Within vdW-DF-cx, a thin (010)-oriented layer of Ir$_2$Pt (thickness ≈ 12 Å) is found to have a work function of 5.8 eV. Within PET-MAD-S 1.6 (machine-learned potential), RhAu3Cu4 (C2/m) (remark: without LO-TO splitting) is found to have a top optical phonon of 208 cm⁻¹. Within r2SCAN+rVV10, a Ti-on-Sc substitution (Ti$_{\mathrm{Sc}}$) in K$_3$ScCl$_6$ (R$\bar{3}$) (1 out of 4) is found to have a net spin moment of the cell of 1 μB and a largest spin moment on one atom of 0.871 μB. Within DFT (PBEsol), WPt$_3$ (100) (Pmmn) (9.1 Å thick film) is found to have a density of states within about 0.2 eV of the Fermi level of 0.781 states/eV per atom. Ti$_2$Co$_2$NiSi$_4$ (11$\bar{2}$0) (P$\bar{3}$m1) (7.6 Å thick film) was studied in OFR2 (remark: doubtful: it includes the strain energy of another functional's geometry), where its surface energy equals 1.9 J/m². Within HSE12, Pb$_2$Sn$_2$SeTe$_3$ (10$\bar{1}$0) (R$\bar{3}$m) (5.1 Å thick film) is found to have a computed smallest direct gap of 1.145 eV. Within r2SCAN+D3(BJ)-ATM, Cu substituting for Mg in MgZrIn6 (P4/mmm) (1 in 4) is found to have a density of states within about 0.4 eV of the Fermi level of 0.419 states/eV per atom. CrIn2Se2S2 (Imma) was studied in HSE06 hybrid DFT (remark: doubtful: it includes the strain energy of another functional's geometry), where its energy of mixing from CrIn2Se4 and CrIn2S4 in the Imma structure equals 1.077 meV/atom. YPd$_7$ (Fm$\bar{3}$m) was studied in HSE06 hybrid DFT (remark: doubtful), where its density of states within about 0.4 eV of the Fermi level equals 0.737 states/eV per atom. Within r2SCAN meta-GGA, Hf$_2$TiNi (110) (P4/mmm) (6.6 Å thick film) is found to have a density of states within about 0.2 eV of the Fermi level of 1.280 states/eV per atom. A two-dimensional (2D) nanosheet of HfTaSe$_2$Te$_2$ (P2/m) (2 layers thick) was studied in optB88-vdW, where its work function equals 4.7 eV. Within DFT (PBEsol), a Ni-on-Cu substitution (Ni$_{\mathrm{Cu}}$) (site 3 of 4) in Ag$_2$Cu$_4$Al (R3m) (25% Ni doping) (remark: doubtful) is found to have a net spin moment of the cell of 0.185 μB and a largest spin moment on one atom of 0.188 μB. Within DFT (PBEsol), ZrTa$_6$W (Pm$\bar{3}$) is found to have a volume of 18 Å³ per atom. SrZn2F6 (C2/m) was studied in N12 (remark: doubtful), where its hole mass (harmonic mean over directions) equals 4.448 m_e. The (100) surface of TiRhCu2 (I4/mmm) (3.6 Å film) was studied in WC, where its density of states within about 0.2 eV of the Fermi level equals 0.812 states/eV per atom. A Pd-on-Al substitution (Pd$_{\mathrm{Al}}$) (site 2 of 3) in aluminum tetraoxycarbide (Al$_4$CO$_4$) (Cmc2$_1$) (1 out of 24) was studied in WC, where its net spin moment of the cell equals 1 μB and its largest spin moment on one atom equals 0.516 μB.